DFT results

HfSiC2 [P-4m2] | GGA-PBEsol | lowest ω_opt(Γ) (< 0 if imaginary) 211.7 cm⁻¹